Computed values

one Sc atom on a free-standing octahedral (1T) HfS2 monolayer missing one S atom from its upper face, where it lands from below; r2SCAN+rVV10 (remark: the spin state depends on the k-mesh); Hirshfeld magnetic moment of Sc 0.37 μB; net spin magnetization 3 μB